| Formula | Symmetry | Case | Method | Remark | Result |
|---|---|---|---|---|---|
| wet-etch step in which HF in water breaks the Si–Si bond of the SiF$_{3}$-SiF$_{3}$ model of silicon | - | associative alternative to the lowest reaction path identified, at 1 M etchant with 3 more explicit waters | PBE0-D3(BJ)/SMD//B3LYP-D4 | this method missed its lab check; rough, as a constrained structure stands in for a saddle | Gibbs free energy barrier at 25 °C (largest rise from the reactants or any preceding minimum) 85.3 kJ mol⁻¹ |
| a single W adatom at an A step (with a square microfacet) of Hf(0001) | - | - | PBEsol | the same calculation in r2SCAN+rVV10 missed its lab check on metal adatoms; the adatom is metastable, as it's lower once it enters or rearranges the surface | adatom binding energy at the foot of the step, relative to the free atom (negative if bound) -7.613 eV |
| C | Fd$\bar{3}$m | Mg$_\text{C}$-C$_\text{i}$ associate, charge -1, spin 1/2, about Cs symmetry, nucleus: C with 4 C at 1.38 to 1.55 Å, 1.38 Å from the atom with the most spin | PBEsol on HSE06 geometries | - | A$_{iso}$(¹³C) -18.1 MHz; axial component b of the carbon-13 hyperfine tensor (A∥ = a + 2b) -1.87 MHz; integrated spin magnetization in the atom's Voronoi volume 0.011 electrons |
| monoclinic HfO$_{2}$(001) film with Ti$_{3}$AlC(001) top and bottom electrodes | - | C on O's site (1.5 Å outside the electrode's outer plane; nearest its centre are C at 0.0 Å, Al at 2.0 Å and Hf at 2.1 Å) in a stack | PBEsol on r²SCAN geometries | atoms' shifts narrowly missed their lab check; one small model of the interface; atoms move off their sites; the stack's own moments are left out | defect-induced initial-state Ti 2p CLS of a single atom at 3.7 Å from the centre of the defect -0.05 eV; defect-induced O 1s XPS binding energy shift in the initial-state approximation for the one atom of the lower-valued of 2 types located 3.8 Å from the center of the defect -0.06 eV; initial-state O 1s core-level shift (CLS) in binding energy due to the defect for a single atom at 3.8 Å from its centre (higher in value of 2 inequivalent sites there) 0.15 eV; defect-induced initial-state C 1s CLS of a single atom at 4.0 Å from the centre of the defect 0.03 eV |
| TiSi2 | Cmcm | Nb on Si's site, the lowest of the inequivalent sites, rich limits set by the pure elements or spontaneous vacancies, ignoring other compounds | optB86b-vdW on r²SCAN geometries | not checked against measurements | Nb impurity formation energy in the Ti-rich limit, referenced to bulk Nb 0.18 eV; Nb impurity formation energy in the Si-rich limit, referenced to bulk Nb 1.03 eV |
| ordered Ga$_{0.25}$Al$_{0.75}$P | P$\bar{4}$3m | Sr$_\text{Al}$ center, ordered alloy | r²SCAN with HSE06 band edges + a polaron self-interaction correction | a charge may not be stable; this method missed its lab check | (0/-1) CTL above the VBM 0.83 eV; (0/-1) CTL below the CBM 1.47 eV |
| ordered In$_{0.25}$Al$_{0.75}$P | P$\bar{4}$3m | Be$_\text{Al}$ center, ordered alloy | r²SCAN with HSE06 band edges | this method missed its lab check | highest stable charge state 0.00 e; lowest stable charge state -1 e |
| protonolysis reaction Ga(CH$_{3}$)$_{3}$ + (CH$_{3}$)$_{3}$CNH$_{2}$ → Ga((CH$_{3}$)$_{3}$CNH)(CH$_{3}$)$_{2}$ + CH$_{4}$ in the gas phase | - | - | ωB97X-D3(BJ) | - | change in entropy from reactants to products at 298 K and 1 bar -39.4 J/(mol K); ΔZPE_rxn -0.4 kJ mol⁻¹ |
| α-Al2O3 | R-3c | C on O's site next to interstitial H, net spin 1 μB at charge -2 and 0 μB at charge -3 | r2SCAN | one charge is never the lowest (negative U); the pair isn't bound at some charges; this method missed its lab check | (-2/-3) CTL above the VBM 4.65 eV; (-2/-3) CTL below the CBM 2.50 eV |
| Ga-Zn-O in the amorphous phase (Ga:Zn at. ratio 1:2) | - | Ga atom (neighbours O at 1.83, 1.84, 1.89 and 1.91 Å; nearest metal Zn at 3.09 Å; 4.34 Å from the defect) at an O vacancy with one H 2.1 Å away (charge 0; as H on metal; the missing O was bonded to 1 Ga and 3 Zn; the metals nearest to the vacant site are Ga at 1.7 Å, Zn at 2.1 Å, Zn at 2.4 Å, Zn at 2.4 Å and Zn at 3.3 Å) | r2SCAN | a learned potential made the glass; it may ionize in a larger cell; this form is never the stable one in HSE06 | s-orbital spin population in the atom's PAW sphere 0.007 electrons; p-orbital spin population in the atom's PAW sphere 0.004 electrons; d-projected spin population within the atomic PAW sphere 0.001 electrons |
| N dangling bond (backed by two Si) near the interface of nitrided SiO$_{2}$ on Si$_{0.75}$Ge$_{0.25}$(110) strained to Si | - | 0.3 Å into the amorphous SiO2 from interface 2, total charge 0, reaction: N-H + H′2 → N-H′ + HH′ | HISS | one path at one site in one model; the same calculation in HSE06 missed its lab check | IS energy vs. isolated neutral passivated site + H$_{2}$(g) 0.31 eV; E(TS) w.r.t. isolated passivated site (q = 0) + gas-phase H$_{2}$ 3.67 eV; final-state energy E$_{FS}$ measured from the neutral passivated site and gas-phase H$_{2}$ at infinite separation 0.31 eV |
| an O vacancy with added S near the interface of amorphous SiO2 on amorphous InGaZnO4 | - | 0.8 Å into the amorphous InGaZnO4 from interface 1 | HISS | one site in one model; a metastable level in HSE06; the passivant doesn't stay bonded at the defect; includes a wider rearrangement of the stack; an unsure charge correction; its depth differs with its charge; the same calculation in HSE06 missed its lab check | (+5/+4) charge transition level above the a-InGaZnO$_{4}$ VBM 2.23 eV |
| Si$_{2}$N$_{2}$O | Cmc2$_{1}$ | Al$_\text{Si}$-B$_\text{Si}$ associate, spin-1 center in the 0 charge state, symmetry close to C1 | r²SCAN on HSE06 geometries | - | total spin-up minus spin-down population of the Al atoms 0.00 electrons; total spin-up minus spin-down population of the B atoms -0.03 electrons; total spin-up minus spin-down population of the N atoms 1.85 electrons; total spin-up minus spin-down population of the O atoms 0.18 electrons; total spin-up minus spin-down population of the Si atoms -0.01 electrons |
| the reaction SiH2I2* → SiHI2* + H* on Ru/Si-terminated CsCl-type RuSi(110) precovered with 5.1 I per nm² | - | 0.97 nm² cell | harmonic transition-state theory on r²SCAN+rVV10//rev-vdW-DF2 | the same calculation in rev-vdW-DF2 missed its lab check on clean surfaces' barriers | 200 °C forward rate constant, log10(k/s⁻¹) 7.1; 300 °C forward rate constant, log10(k/s⁻¹) 8.1; 400 °C forward rate constant, log10(k/s⁻¹) 8.8; log10 of the reactive sticking probability at 300 °C, assuming no blocking by the layer -4.6 |
| metathesis reaction SiHCl(CH$_{3}$)$_{2}$ + BH$_{3}$ → SiH$_{2}$ClCH$_{3}$ + BH$_{2}$CH$_{3}$ in the gas phase | - | - | PW6B95-D3(BJ)//ωB97X-D3(BJ) | not checked against measurements | singlet TS enthalpy relative to isolated reactants (T = 298 K) 38.2 kJ mol⁻¹ |
| a-In–Ga–Zn–O with cation ratio In:Ga:Zn = 1:3:6 | - | Ga atom (bonded to 4 O; 3.38 Å from the defect) at an O vacancy holding two H (charge 0; as two H on metals; the missing O was bonded to 1 Ga and 3 Zn; nearest metals Ga at 1.6 Å, Zn at 2.1 Å, Zn at 2.2 Å, Zn at 2.7 Å and Zn at 3.4 Å) | HSE06 on r²SCAN geometries | such values missed their lab check; a learned potential made the glass | gallium-71 quadrupolar coupling C_Q -10.1 MHz |
| diamond cubic Si | - | Pt$_\text{Si}$-Te$_\text{Si}$ associate, lowest-energy configuration for each charge state | HSE06 | the spin is unsure | ΔE$_{f}$ (q = 0) at a hydrostatic volume change ΔV/V$_{0}$ = -1.5% 100 meV; ΔE$_{f}$ (q = 0) at a hydrostatic volume change ΔV/V$_{0}$ = +1.5% -98 meV; change in defect formation energy at -2% biaxial strain in the (001) plane, most favorable orientation, charge state 0 -8 meV; change in defect formation energy at +2% biaxial strain in the (001) plane, most favorable orientation, charge state 0 -386 meV; change in defect formation energy at -1% strain under uniaxial stress along [110] for charge state 0, most favorable orientation -78 meV; change in defect formation energy at +1% strain under uniaxial stress along [110] for charge state 0, most favorable orientation -110 meV |
| NH-terminated TiN(111) (1 ML of NH on the sites of the next N layer) | - | N atom (in C7H13N2Ti; bonded to 2 C and Ti; accepting an H bond from N) of the adsorbed product of the step N-Ti(C5H5)(NMe2)2* + NH3 → N-Ti(C5H5)(NH2)(NMe2)* + HNMe2 (earlier: TiCp(NMe2)3 binds at N-H and loses NMe2 as HNMe2), coverage 1.08 × 10¹⁴ cm⁻² | r²SCAN ΔSCF on r²SCAN+rVV10 geometries | not checked against measurements; an idealized termination; the product may have lower forms | initial-state part of the N 1s shift (relative to N bonded to 2 C and Ti in gaseous TiCp(NMe2)3, after adding the adsorbate-free surface's work function) -0.33 eV |
| MnP-type NiSi (111) twin boundary with P in place of Si | - | solute coverage 0.88 atoms/nm² | PBEsol | not checked against measurements | most-stable-site segregation energy, bulk NiSi same-site reference, negative when bound -0.38 eV |
| monoclinic HfO2 | P21/c | Ca on Hf's site next to N on O's site, charge +2, spin 1/2, on the O site with 3 Hf at a mean 2.08 Å, about C1 symmetry, nucleus: O with 3 Hf at 2.13 to 2.20 Å and 1 Ca at 2.32 Å, 2.68 Å from the atom with the most spin | r²SCAN on HSE06 geometries | - | e²qQ/h for ¹⁷O 1.16 MHz; integrated spin magnetization in the atom's Voronoi volume 0.021 electrons |
| Ru(EtCp)(dmpd) adsorbed on Ru(0001) precovered with 7.5 CO per nm² | - | 1.59 nm² cell, dmpd: 2,4-dimethylpentadienyl | rev-vdW-DF2 | - | q$_{Bader}$(ads) 0.53 e; ΔΦ (after minus before adsorption) -1.69 eV; harmonic ν$_{max}$ of the adsorbate 3146 cm⁻¹ |
| 4H-SiC | P63mc | Ti on Si's site next to interstitial O, 4H polytype, charge 0, on the C site with 4 Si at 1.88 to 1.90 Å and the Si site with 4 C at 1.88 to 1.89 Å | r2SCAN | such values missed their lab check | initial-state chemical shift of the Si 2p binding energy with respect to the defect-free host, averaged over 2 atoms located 2.9 Å from the center of the defect 0.03 eV; initial-state ΔBE(C 1s) vs. defect-free crystal (single atom at r = 3.3 Å from defect center) 0.20 eV; initial-state chemical shift of the C 1s binding energy with respect to the defect-free host, averaged over 2 atoms located 3.6 Å from the center of the defect 0.12 eV; initial-state chemical shift of the Si 2p binding energy with respect to the defect-free host, averaged over 2 atoms located 3.7 Å from the center of the defect -0.04 eV |
| zincblende GaP | F$\bar{4}$3m | Ti$_\text{Ga}$ center, charge 0, spin 1/2, about D2 symmetry, nucleus: Ga with 4 P at 2.35 to 2.36 Å, 3.89 Å from the atom with the most spin, mean of 4 alike | PBEsol on HSE06 geometries | another electronic state than HSE06's | integrated spin magnetization in the atom's Voronoi volume 0.012 electrons |
| interstitial Ge atom in phosphosilicate glass with P/Si ratio 1/8 | - | +3 charge state, Fermi level at the middle of the gap, averaged over supercells using the most stable site in each | PBEsol on r²SCAN geometries | not checked against measurements; the glass is a bond-switching model | heat of solution relative to bulk Ge 6.78 eV; dissolution energy with respect to a free Ge atom 2.63 eV |
| Al$_{3}$Hf | I4/mmm | freestanding (112) thin film (t = 0.94 nm), D0_22, 4 atomic layers thick, T = 300 K, transport along [11$\bar{1}$] | PBEsol + non-self-consistent spin-orbit coupling on rescaled r²SCAN geometries | not checked against measurements | width-normalized ballistic conductance 4.89 G₀/nm; specific ballistic conductance G$_{b}$/A 0.404 ×10¹⁵ S/m²; specific ballistic conductance (G/A) divided by its bulk value 0.843; conductivity ratio σ/σ$_{bulk}$ assuming equal, constant relaxation times 0.470 |
| beta-Ga$_{2}$O$_{3}$ | C2/m | Mg$_\text{Ga}$-Ga$_\text{i}$ associate, lowest-energy configuration for each charge state | HSE06 | not checked against measurements | (+2/0) CTL above the VBM 4.16 eV; rate of change with pressure of E$_{T}$ − E$_{V}$ for the (+2/0) level 39 meV/GPa; d[E$_{C}$ − ε(+2/0)]/dP 8 meV/GPa |
| bare Cu$_{2}$O(111) | - | band of the Cu-O stretch of O bonded to three Cu and Hf (mixed with the antisymmetric Hf-O stretch of O bonded to three Cu and Hf; the lower in wavenumber of 2 such; one mode per cell) at the reacting site after the step HfCl4 → HfCl3* + Cl*, cell area 1.2 nm² | PBEsol | not checked against measurements; another termination may be more stable; the product may have lower forms | absolute IR intensity A per cell (E-field perpendicular to the surface) 0.0 km/mol |
| wurtzite GaN with Mg on 12.5% of the cation sites and Sn on 12.5% of the cation sites | - | stress-free, one quasi-random Ga36Mg6Sn6N48 cell | r²SCAN+rVV10 | - | mean Born effective charge of Ga, ⊥ c 2.66 e; mean Z*$_{33}$ of Ga (3 ∥ c) 2.78 e; mean Born effective charge of Sn, ⊥ c 3.25 e; mean Z*$_{33}$ of Sn (3 ∥ c) 3.44 e; mean Born effective charge of Mg, ⊥ c 1.85 e; mean Z*$_{33}$ of Mg (3 ∥ c) 2.01 e |
| α-cristobalite SiO$_{2}$(101) with a single-silanol density of 4.9 nm⁻² | - | band of the Ta-O stretch of OH bonded to Ta (mixed with the bend of OH bonded to Ta; the higher in wavenumber of 2 such; one mode per cell) at the reacting site before the step Ta-O-H* + HfCl4 → Ta-O-HfCl3* + HCl (earlier: TaCl5 binds at O-H and loses Cl as HCl, then H2O replaces the grafted group's Cl with OH, releasing HCl (four times)), cell area 1.6 nm² | PBEsol | - | bond length averaged over the stretching bonds 1.880 angstrom |
| zincblende ZnSe | - | Se$_\text{Zn}$ center, overall spin moment 1 μB when the defect charge is +1, 0 μB when it is 0 | r²SCAN + one-dimensional multiphonon theory with HSE06 coupling | from an extrapolated curve; other routes probably dominate; such values missed their lab check badly, and real capture can be far faster | direct multiphonon-emission cross section for conduction-band electron capture at 300 K, q = +1 6.1e-20 cm² |
| (Mg, W) co-doped monoclinic ZrO$_{2}$ (P21/c) with 6.25% Mg and 6.25% W on the cation sites | - | cell and ions relaxed to zero stress, single Zr$_{28}$Mg$_{2}$W$_{2}$O$_{64}$ SQS cell | r²SCAN+rVV10 | not checked against measurements | total energy relative to the ferroelectric orthorhombic phase (Pca21) -28.6 meV per formula unit |
| uncovered Cu(111) substrate | - | one impact of a neutral 25 eV Ne atom, 0° off-normal, 0 K slab, initial line of flight 0.71 and 1.90 Å from two Cu atoms of the top layer, depth z positive into the slab from the outermost host atom | r²SCAN molecular dynamics | the pseudopotentials make the closest collision's repulsion too low; one trajectory, not a mean | increase in potential energy at t = 0.8 fs -0.01 eV; increase in potential energy at t = 5 fs 0.02 eV; increase in potential energy at t = 9.3 fs 0.38 eV; increase in potential energy at t = 13.6 fs 3.02 eV; increase in potential energy at t = 19.9 fs 14.74 eV; increase in potential energy at t = 28.4 fs 7.86 eV |